At the r2SCAN level, CoTeO3 [Pnma] (remark: not the ground state) shows a volume of 12 Å³ per atom.